Computed values

α-cristobalite SiO₂(101) terminated by 4.9 non-geminal single silanol groups per nm², reaction O-Co(C5H5)* + NH3 → O-Co(NH2)* + CpH (co-reactant's ligand exchange; following O-H* + CoCp2 → O-Co(C5H5)* + CpH; the grafted Co is bonded to one O and one OH of the surface), 1.63 nm² cell; transition-state theory on RPBE//r²SCAN+rVV10 (remark: r2SCAN+rVV10 missed its lab check on barriers; a spin crossing wasn't calculated; its electronic state is in doubt; the reference surface isn't in its lowest form); log10(rate/s⁻¹) per free site from the gas at 1 Torr, 300 °C -7.4; log10(rate/s⁻¹) per free site from the gas at 1 Torr, 400 °C -6.2
bare Cu2O(111), etch step CF4(g) → CF3 (near the surface, with no covalent bond to it) + F (on 1 Cu), with the surface's Cu-Cu and Cu-Cu formed (CF4 breaking its C-F bond), 1.24 nm² cell; transition-state theory on rev-vdW-DF2//r²SCAN+rVV10 (remark: not checked against measurements; the surface is metastable, as it has a lower form); log10(r/s⁻¹) for barrier crossing per vacant site from the gas at 1 Torr and 25 °C -19.0; log10(r/s⁻¹) for barrier crossing per vacant site from the gas at 1 Torr and 250 °C -8.9; log10(r/s⁻¹) for barrier crossing per vacant site from the gas at 1 Torr and 600 °C -3.3; log10 of the rate constant in s⁻¹ for passage from the adsorbed state through the TS at 25 °C -10.9; log10 of the rate constant in s⁻¹ for passage from the adsorbed state through the TS at 250 °C -0.2
(110) surface of silicon with every outermost atom terminated by a single fluorine atom, etch step (*Si)SiF3 + H2O(g) → *SiH + SiF3(OH)(g) (H2O breaking the last Si-Si back bond; once the site has reacted with 2 F2), 1.25 nm² cell; transition-state theory on HSE06-D3(BJ)//r²SCAN+rVV10 (remark: r2SCAN+rVV10 missed its lab check on barriers); log10(r/s⁻¹) for barrier crossing per vacant site from the gas at 1 Torr and 25 °C -11.5; log10(r/s⁻¹) for barrier crossing per vacant site from the gas at 1 Torr and 250 °C -6.2; log10(r/s⁻¹) for barrier crossing per vacant site from the gas at 1 Torr and 600 °C -3.2; log10 of the rate constant in s⁻¹ for passage from the adsorbed state through the TS at 25 °C -5.6; log10 of the rate constant in s⁻¹ for passage from the adsorbed state through the TS at 250 °C 0.7
F/Ge(100)-(2×1) with F-Ge-Ge-F dimers, etch step (*Ge)2(*GeF)GeF + H2O(g) → (*Ge)2(*GeF)Ge(OH) + HF(g) (H2O replacing F), 1.28 nm² cell; transition-state theory on HSE06-D3(BJ)//r²SCAN+rVV10 with a CCSD(T) cluster correction (remark: r2SCAN+rVV10 missed its lab check on barriers); log10(r/s⁻¹) for barrier crossing per vacant site from the gas at 1 Torr and 25 °C -3.0; log10(r/s⁻¹) for barrier crossing per vacant site from the gas at 1 Torr and 250 °C -1.0; log10(r/s⁻¹) for barrier crossing per vacant site from the gas at 1 Torr and 600 °C 0.2; log10 of the rate constant in s⁻¹ for passage from the adsorbed state through the TS at 25 °C -2.5; log10 of the rate constant in s⁻¹ for passage from the adsorbed state through the TS at 250 °C 3.6; log10 of the rate constant in s⁻¹ for passage from the adsorbed state through the TS at 600 °C 6.8
H-terminated 4H-SiC(0001̄) (one H per surface C atom), etch step H2O2(g) → H2O (near the surface, with no covalent bond to it) + O (on the site's neighbour Si and a further C), with the surface's Si-C parted (the first reaction of H2O2 near the C-Si back bond of (*Si)3CH), 0.98 nm² cell; transition-state theory on RPBE//r²SCAN+rVV10 (remark: r2SCAN+rVV10 missed its lab check on barriers; a structure isn't fully relaxed; another bond may react more easily; on the hexagonally stacked one of this polytype's two terraces); log10(r/s⁻¹) for barrier crossing per vacant site from the gas at 1 Torr and 25 °C -29.3; log10(r/s⁻¹) for barrier crossing per vacant site from the gas at 1 Torr and 250 °C -15.7; log10(r/s⁻¹) for barrier crossing per vacant site from the gas at 1 Torr and 600 °C -8.1
clean GaAs(111)B-2×2, reaction Sb(CH3)3(g) → Sb(CH3)2* + CH3* (dissociative adsorption) at two atoms of one trimer (bare As and bare As), 1.66 nm² cell; transition-state theory on HSE06-D3(BJ)//r²SCAN+rVV10 (remark: r2SCAN+rVV10 missed its lab check on barriers; a lower path may exist); log10(rate/s⁻¹) per free site from the gas at 1 Torr, 400 °C -11.7; log10(rate/s⁻¹) per free site from the gas at 1 Torr, 550 °C -9.1; log10(rate/s⁻¹) per free site from the gas at 1 Torr, 700 °C -7.2; common logarithm of the rate constant in s⁻¹ for the adsorbed reactant to cross the barrier at 400 °C -5.9; common logarithm of the rate constant in s⁻¹ for the adsorbed reactant to cross the barrier at 550 °C -2.2; common logarithm of the rate constant in s⁻¹ for the adsorbed reactant to cross the barrier at 700 °C 0.3
hydroxylated bixbyite In2O3(111), with 3.4 bridging OH per nm², reaction OH* + N2H4 → NHNH2* + H2O (surface group's replacement), 1.78 nm² cell; transition-state theory on rev-vdW-DF2//r²SCAN+rVV10 (remark: not checked against measurements; the barrier may be largely the molecule's release from another site; the products lie above the transition state); log10(rate/s⁻¹) per free site from the gas at 1 Torr, 300 °C 4.8; log10(rate/s⁻¹) per free site from the gas at 1 Torr, 400 °C 4.3; common logarithm of the rate constant in s⁻¹ for the adsorbed reactant to cross the barrier at 100 °C 2.6; common logarithm of the rate constant in s⁻¹ for the adsorbed reactant to cross the barrier at 200 °C 4.9; common logarithm of the rate constant in s⁻¹ for the adsorbed reactant to cross the barrier at 300 °C 6.5; common logarithm of the rate constant in s⁻¹ for the adsorbed reactant to cross the barrier at 400 °C 7.5
clean (101̄0) face of GaN, reaction SiH2Cl2(g) → SiH2Cl* + Cl* (dissociative adsorption; SiH2Cl goes to the Ga atom and Cl to the N atom) at two top atoms that face each other across a trough (bare Ga and bare N), 1.32 nm² cell; transition-state theory on ωB97M-V//r²SCAN+rVV10 (remark: r2SCAN+rVV10 missed its lab check on barriers; a lower path may exist); log10(rate/s⁻¹) per free site from the gas at 1 Torr, 700 °C -11.4; log10(rate/s⁻¹) per free site from the gas at 1 Torr, 900 °C -9.1; log10(rate/s⁻¹) per free site from the gas at 1 Torr, 1100 °C -7.5; common logarithm of the rate constant in s⁻¹ for the adsorbed reactant to cross the barrier at 700 °C -4.2; common logarithm of the rate constant in s⁻¹ for the adsorbed reactant to cross the barrier at 900 °C -1.4; common logarithm of the rate constant in s⁻¹ for the adsorbed reactant to cross the barrier at 1100 °C 0.6
β-ZrF₄(100) slab with one ZrF₄ unit added, ligand transfer F* + SiCl4 → Cl* + SiFCl3, which hands Cl to the added Zr atom (originally bonded to 6 F; already with 1 Cl in place of as many F), 1.54 nm² cell; transition-state theory on ωB97M-V//r²SCAN+rVV10 (remark: r2SCAN+rVV10 missed its lab check on barriers); log10(rate/s⁻¹) per free site, from the gas at 1 Torr and 150 °C -2.8; log10(rate/s⁻¹) per free site, from the gas at 1 Torr and 250 °C -2.3; log10(rate/s⁻¹) per free site, from the gas at 1 Torr and 350 °C -1.9; lg(k/s⁻¹) at 150 °C, reactant already adsorbed 1.8; lg(k/s⁻¹) at 250 °C, reactant already adsorbed 3.6; lg(k/s⁻¹) at 350 °C, reactant already adsorbed 4.8
β-Si₃N₄(0001) (OH: 6.0 nm⁻², NH: 6.0 nm⁻²), etch step (*N)2(*NH)Si(OH) + H2O(g) → (*N)(*NH)Si(OH)2 + *NH (H2O breaking the Si-N back bond (to *N), with a neighbouring group of the surface as the proton's relay), 1.50 nm² cell; transition-state theory on HSE06-D3(BJ)//r²SCAN+rVV10 with a ωB97M-V cluster correction (remark: r2SCAN+rVV10 missed its lab check on barriers; the saddle may be that of another motion; the surface is metastable, as it has a lower form); log10(r/s⁻¹) for barrier crossing per vacant site from the gas at 1 Torr and 25 °C -24.4; log10(r/s⁻¹) for barrier crossing per vacant site from the gas at 1 Torr and 250 °C -13.3; log10(r/s⁻¹) for barrier crossing per vacant site from the gas at 1 Torr and 600 °C -7.2; log10 of the rate constant in s⁻¹ for passage from the adsorbed state through the TS at 25 °C -22.1; log10 of the rate constant in s⁻¹ for passage from the adsorbed state through the TS at 250 °C -7.5; log10 of the rate constant in s⁻¹ for passage from the adsorbed state through the TS at 600 °C 0.3
Si0.5Ge0.5(100)-(2×1), with one Cl on each dimer atom, etch step Cl2(g) → Cl (held as an anion, near the surface but with no covalent bond to it) + Cl (on the site's neighbour Ge and the site's own Si), with the surface's Ge-Si (the named bond) parted (the first reaction of Cl2 near the Si-Ge dimer bond of (*Ge)2(*GeCl)SiCl), near the site: one Ge that starts bonded to Cl at 2.16, Si at 2.40, Si at 2.41 and Si at 2.46 Å, 1.22 nm² cell; transition-state theory on RPBE//r²SCAN+rVV10 (remark: r2SCAN+rVV10 missed its lab check on barriers; another bond may react more easily; one random arrangement of the alloy); log10(r/s⁻¹) for barrier crossing per vacant site from the gas at 1 Torr and 25 °C -17.8; log10(r/s⁻¹) for barrier crossing per vacant site from the gas at 1 Torr and 250 °C -9.1; log10(r/s⁻¹) for barrier crossing per vacant site from the gas at 1 Torr and 600 °C -4.3
AlN(101̄0) with every surface Al capped by one NH₂ and every surface N by one H, reaction N-AlCl2* + NH2 → N-AlCl(NH2)* + Cl (ligand's substitution by a radical; following N-H* + AlCl3 → N-AlCl2* + HCl; the grafted Al is bonded to one N and two NH2 of the surface), 0.93 nm² cell; transition-state theory on RPBE//r²SCAN+rVV10 (remark: not checked against measurements; a barrierless path may exist; the products lie above the transition state); log10(r/s⁻¹) per free site from the gas at 1 Torr and 100 °C -6.3; log10(r/s⁻¹) per free site from the gas at 1 Torr and 200 °C -4.3; log10(r/s⁻¹) per free site from the gas at 1 Torr and 300 °C -3.0; log10(r/s⁻¹) per free site from the gas at 1 Torr and 400 °C -2.1
bare NiO(100), etch step CCl4(g) → CCl3 (on 2 Ni) + Cl (on 1 Ni), where the CCl3 is held only through its Cl, with no bond from its C to the surface (CCl4 breaking its C-Cl bond), 1.38 nm² cell; transition-state theory on HSE06-D3(BJ)//r²SCAN+rVV10 (remark: not checked against measurements; a spin crossing wasn't calculated; no Hubbard U); log10(rate/s⁻¹) per free site, from the gas at 1 Torr and 25 °C -11.0; log10(rate/s⁻¹) per free site, from the gas at 1 Torr and 250 °C -5.3; log10(rate/s⁻¹) per free site, from the gas at 1 Torr and 600 °C -2.0; lg(k/s⁻¹) at 25 °C, reactant already adsorbed -10.9; lg(k/s⁻¹) at 250 °C, reactant already adsorbed -0.4; lg(k/s⁻¹) at 600 °C, reactant already adsorbed 5.2
adsorbate-free β-Ga₂O₃(010), etch step CF3I(g) → CF3 (on 1 O) + I (on 2 Ga), with the surface's Ga-O formed, and Ga-O and Ga-O parted (CF3I breaking its C-I bond), 1.37 nm² cell; transition-state theory on r²SCAN+rVV10 (remark: not checked against measurements; the surface is metastable, as it has a lower form); log10(r/s⁻¹) for barrier crossing per vacant site from the gas at 1 Torr and 250 °C -4.6; log10(r/s⁻¹) for barrier crossing per vacant site from the gas at 1 Torr and 600 °C -2.1; log10 of the rate constant in s⁻¹ for passage from the adsorbed state through the TS at 25 °C -13.0; log10 of the rate constant in s⁻¹ for passage from the adsorbed state through the TS at 250 °C -2.0; log10 of the rate constant in s⁻¹ for passage from the adsorbed state through the TS at 600 °C 3.8
clean InN(000-1)-2×2 with In adatoms, reaction H2(g) → H* + H* (dissociative adsorption; H goes to the N rest atom and H to the In adatom) at an adatom and the nearest rest atom (bare In and bare N), 1.30 nm² cell; transition-state theory on rev-vdW-DF2//r²SCAN+rVV10 (remark: r2SCAN+rVV10 missed its lab check on barriers); log10(rate/s⁻¹) per free site from the gas at 1 Torr, 400 °C 2.3; log10(rate/s⁻¹) per free site from the gas at 1 Torr, 550 °C 2.5; log10(rate/s⁻¹) per free site from the gas at 1 Torr, 700 °C 2.7
1 ML H on diamond(111), i.e. one H atom per top-layer C atom, etch step (*C)3CH + CF3(g) → (*C)3C• + CHF3(g) (CF3• taking H), 0.88 nm² cell; transition-state theory on rev-vdW-DF2//r²SCAN+rVV10 (remark: r2SCAN+rVV10 missed its lab check on barriers; semilocal DFT tends to lower or remove radicals' barriers); log10(r/s⁻¹) for barrier crossing per vacant site from the gas at 1 Torr and 25 °C 4.7; log10(r/s⁻¹) for barrier crossing per vacant site from the gas at 1 Torr and 250 °C 3.7; log10(r/s⁻¹) for barrier crossing per vacant site from the gas at 1 Torr and 600 °C 3.4
bare InAs(111)B-(2×2), reaction PH3(g) → PH2* + H* (dissociative adsorption) at two atoms of one trimer (bare As and bare As), 1.92 nm² cell; transition-state theory on rev-vdW-DF2//r²SCAN+rVV10 (remark: r2SCAN+rVV10 missed its lab check on barriers); log10(rate/s⁻¹) per free site from the gas at 1 Torr, 400 °C -10.0; log10(rate/s⁻¹) per free site from the gas at 1 Torr, 550 °C -7.4; log10(rate/s⁻¹) per free site from the gas at 1 Torr, 700 °C -5.7; common logarithm of the rate constant in s⁻¹ for the adsorbed reactant to cross the barrier at 400 °C -2.7; common logarithm of the rate constant in s⁻¹ for the adsorbed reactant to cross the barrier at 550 °C 0.1
hydroxylated rutile SnO2(110), with 4.7 terminal OH and 4.7 bridging OH per nm², reaction O-Sn(OMe)3* + H2O → O-Sn(OH)(OMe)2* + MeOH (co-reactant's ligand exchange; following O-H* + Sn(OMe)4 → O-Sn(OMe)3* + MeOH; the grafted Sn is bonded to one O and one OH of the surface), 1.29 nm² cell; transition-state theory on HSE06-D3(BJ)//r²SCAN+rVV10 (remark: r2SCAN+rVV10 missed its lab check on barriers; a barrierless path may exist; a lower path may exist; sensitive to the slab's thickness; the products lie above the transition state; the starting surface has a lower form); log10(r/s⁻¹) per free site from the gas at 1 Torr and 200 °C 4.9; log10(r/s⁻¹) per free site from the gas at 1 Torr and 300 °C 4.3; log10(r/s⁻¹) per free site from the gas at 1 Torr and 400 °C 4.0; lg(k/s⁻¹) for passage over the barrier from the adsorbed state at 100 °C 7.8; lg(k/s⁻¹) for passage over the barrier from the adsorbed state at 200 °C 8.9; lg(k/s⁻¹) for passage over the barrier from the adsorbed state at 300 °C 9.7
fluorinated m-HfO₂(1̄11) with 18.3 F/nm², ligand transfer F* + CCl4 → Cl* + CFCl3, which hands Cl to a top Hf atom (originally bonded to 5 F and 3 O), 1.31 nm² cell; transition-state theory on r²SCAN+rVV10 (remark: this method missed its lab check on barriers; a lower path may exist; the products lie above the transition state; the starting site has a lower form; the surface is metastable, as it has a lower form); log10(rate/s⁻¹) per free site, from the gas at 1 Torr and 150 °C -5.8; log10(rate/s⁻¹) per free site, from the gas at 1 Torr and 250 °C -4.4; log10(rate/s⁻¹) per free site, from the gas at 1 Torr and 350 °C -3.4; lg(k/s⁻¹) at 150 °C, reactant already adsorbed -0.1; lg(k/s⁻¹) at 250 °C, reactant already adsorbed 2.3; lg(k/s⁻¹) at 350 °C, reactant already adsorbed 3.8
hydroxylated wurtzite ZnO(0001), with 5.6 bridging OH per nm², reaction O-Sn(OMe)3* + H2O → O-Sn(OH)(OMe)2* + MeOH (co-reactant's ligand exchange; following O-H* + Sn(OMe)4 → O-Sn(OMe)3* + MeOH; the grafted Sn is bonded to one O and one OH of the surface), 1.08 nm² cell; transition-state theory on ωB97M-V//r²SCAN+rVV10 (remark: r2SCAN+rVV10 missed its lab check on barriers; a higher saddle may lie on the way; the barrier may be largely the molecule's release from another site; the polar slab has an unscreened field; the products lie above the transition state); log10(rate/s⁻¹) per free site from the gas at 1 Torr, 200 °C 4.8; log10(rate/s⁻¹) per free site from the gas at 1 Torr, 300 °C 4.3; log10(rate/s⁻¹) per free site from the gas at 1 Torr, 400 °C 4.0; common logarithm of the rate constant in s⁻¹ for the adsorbed reactant to cross the barrier at 100 °C 2.4; common logarithm of the rate constant in s⁻¹ for the adsorbed reactant to cross the barrier at 200 °C 4.9; common logarithm of the rate constant in s⁻¹ for the adsorbed reactant to cross the barrier at 300 °C 6.5
bare TiO₂ anatase (001), etch step *TiF3 + HF(g) → *TiF3-F + H (on 1 OH) (HF splitting its H-F bond; once the site has reacted with 3 HF), 1.28 nm² cell; transition-state theory on ωB97M-V//r²SCAN+rVV10 (remark: not checked against measurements; the surface is metastable, as it has a lower form); log10(rate/s⁻¹) per free site, from the gas at 1 Torr and 600 °C 4.3; lg(k/s⁻¹) at 25 °C, reactant already adsorbed 8.6; lg(k/s⁻¹) at 250 °C, reactant already adsorbed 10.3; lg(k/s⁻¹) at 600 °C, reactant already adsorbed 11.1
LaF₃(0001), ligand transfer F* + TiCl4 → Cl* + TiFCl3, which hands Cl to a top La atom (originally bonded to 9 F; already with 1 Cl in place of as many F), 1.33 nm² cell; transition-state theory on rev-vdW-DF2//r²SCAN+rVV10 (remark: r2SCAN+rVV10 missed its lab check on barriers; a lower path may exist; other bonds change too; the products lie above the transition state); log10(rate/s⁻¹) per free site, from the gas at 1 Torr and 250 °C 4.2; log10(rate/s⁻¹) per free site, from the gas at 1 Torr and 350 °C 3.6; lg(k/s⁻¹) at 150 °C, reactant already adsorbed 6.3; lg(k/s⁻¹) at 250 °C, reactant already adsorbed 7.5; lg(k/s⁻¹) at 350 °C, reactant already adsorbed 8.2
2×1-reconstructed Ge(001), otherwise H-terminated, reaction Si2H6(g) → SiH3* + SiH3* (dissociative adsorption; SiH3 goes to the Ge atom and SiH3 to the Ga atom) at the two atoms of one dimer (bare Ge and bare Ga), 2.56 nm² cell; transition-state theory on rev-vdW-DF2//r²SCAN+rVV10 (remark: r2SCAN+rVV10 missed its lab check on barriers); log10(rate/s⁻¹) per free site from the gas at 1 Torr, 300 °C -0.5; log10(rate/s⁻¹) per free site from the gas at 1 Torr, 400 °C -0.1; log10(rate/s⁻¹) per free site from the gas at 1 Torr, 500 °C 0.2; common logarithm of the rate constant in s⁻¹ for the adsorbed reactant to cross the barrier at 300 °C 7.3; common logarithm of the rate constant in s⁻¹ for the adsorbed reactant to cross the barrier at 400 °C 8.0; common logarithm of the rate constant in s⁻¹ for the adsorbed reactant to cross the barrier at 500 °C 8.6